SrBiO2I in Cmcm; GW (G0W0@r2SCAN); calculated least direct gap: 5.01 eV; quasiparticle weight at valence top: 0.78; quasiparticle weight at conduction bottom: 0.83; calculated band gap with spin-orbit coupling: 4.40 eV; calculated least direct gap with spin-orbit coupling: 4.60 eV
V₄MgO₁₀ in P1̄; r2SCAN+U; electrons per atom (filled shells, V 3d): 2.9; band centre from the valence band top (filled shells, V 3d): -4.17 eV; electrons per atom (filled shells, O 2p): 4.8; band centre from the valence band top (filled shells, O 2p): -3.79 eV
Sn₂Pd₄Sr in I4/mcm; r²SCAN; volume: 20 Å³ per atom
AlCrPa in C2/m; r²SCAN; resistivity times mean free path along worst axis: 23.4 ×10⁻¹⁶ Ω m²
Y3Ni2Al6 in Im-3m; r²SCAN; volume: 18 Å³ per atom
Pd₃Co₄ in I4/mmm; r²SCAN; plasma frequency: 6.45 eV; rms Fermi velocity: 5.11 ×10⁵ m/s; resistivity times mean free path: 7.56 ×10⁻¹⁶ Ω m²; lowest plasma frequency: 5.54 eV; highest plasma frequency: 6.86 eV; resistivity times mean free path along best axis: 6.28 ×10⁻¹⁶ Ω m²
NaLuGeO4 in Pnma; r²SCAN; electron mass (along a): 0.41 m_e; electron mass (along c): 0.44 m_e; electron mass (along b): 0.44 m_e
BiSnP in C2/m; r2SCAN+rVV10; shear modulus: 17.1 GPa; Young's modulus: 46.3 GPa; Poisson ratio: 0.35; density: 7.39 g/cm³; hydrostatic bulk modulus: 51.1 GPa; universal anisotropy index: 4.9
Co2Ni5Pd in Pbam; r²SCAN; plasma frequency: 5.98 eV; rms Fermi velocity: 3.44 ×10⁵ m/s; resistivity times mean free path: 6.99 ×10⁻¹⁶ Ω m²; lowest plasma frequency: 5.75 eV; highest plasma frequency: 6.14 eV; resistivity times mean free path along best axis: 6.54 ×10⁻¹⁶ Ω m²
CoTi₆P₂ in P6̄2m; r²SCAN; mean Bader charge (Ti): 1.07 e; mean Bader charge (Co): -2.34 e; mean Bader charge (P): -2.04 e
NiRbBr₃ in P6₃/mmc; r2SCAN+U+rVV10; bulk modulus: 21 GPa
Sn₂Ag₂Mg₂Sr in R3̄m; r²SCAN; absorption of a small sphere in water (400 to 700 nm): 10 μm²/μm³; absorption of a small sphere in water (700 to 1350 nm): 4.6 μm²/μm³
Cu₆IO₈Br in Fm3̄m; r²SCAN; mean Bader charge (Cu): 1.16 e; mean Bader charge (I): 2.33 e; mean Bader charge (Br): -0.71 e; mean Bader charge (O): -1.07 e
Zr6SnSb in Amm2; r²SCAN; resistivity times mean free path along worst axis: 26.7 ×10⁻¹⁶ Ω m²
In₂Ni₄LaCa in Pmm2; r²SCAN; colour CIELAB (L*): 78; colour CIELAB (a*): 2; colour CIELAB (b*): 1; colour CIELAB (C*): 2
NpP₂ClO₈ in C2/m; r²SCAN; distance to the next valence band of its spin: 0.02 eV
TlAgScBr6 in C2; HSE06; calculated band gap: 0.7 eV
Li₃In₂P₃O₁₂ in R3̄; r²SCAN; bulk modulus: 95 GPa
Zn₂Cd₂KP₃ in R3̄m; r²SCAN; permittivity at 633 nm (ε1): 10; permittivity at 633 nm (ε2): 4.9
Ti2Fe2CoIrAl2 in P-4m2; r²SCAN; cohesive energy with spin-orbit coupling: 5.20 eV/atom
CrFeSi in Cmmm; r²SCAN; volume: 11 Å³ per atom
CuSbTeO6 in P-31c; r2SCAN+U; plasma frequency: 0.58 eV; rms Fermi velocity: 1.90 ×10⁵ m/s; resistivity times mean free path: 422 ×10⁻¹⁶ Ω m²; lowest plasma frequency: 0.53 eV; highest plasma frequency: 0.60 eV; resistivity times mean free path along best axis: 419 ×10⁻¹⁶ Ω m²
MnRhZn6 in P-6m2; r2SCAN with spin–orbit coupling; magnetic anisotropy constant: -0.13 MJ/m³; magnetic anisotropy energy: -0.087 meV per magnetic atom; spin magnetisation: 0.38 T
ZnPtRuTi in F4̄3m; r²SCAN; nearest neighbours (Ru–Zn): 2.64 Å; nearest neighbours (Ti–Pt): 2.64 Å